DFT results

rev-vdW-DF2 gives single Nb atom on free-standing monolayer 1H-TaS2 with one S of the top layer substituted by O (at the transition state for passing through) a shortest Nb-Ta distance of 2.67 Å and a deformation energy of the sheet of 5.34 eV.